With r²SCANh, we obtain for Bi2BaO6 [P-31m] an ion-clamped dielectric constant of 3.75, a frequency of the lowest Γ-point optical mode of 87 cm⁻¹ and an ω_max(Γ) with LO–TO splitting of 594 cm⁻¹.